orthorhombic TiPbBa$_{2}$O$_{6}$ [Amm2]; hybrid DFT (HSE06); theoretical band gap 1.59 eV
HfZr2TiPt4 [P1]; DFT (r2SCAN); theoretical band gap 0.00 eV